First-principles data

crystal, case, method, ionization potential [eV]
GaN, "(110) thin film, slab thickness of about 8 Å", HSE06, 5.0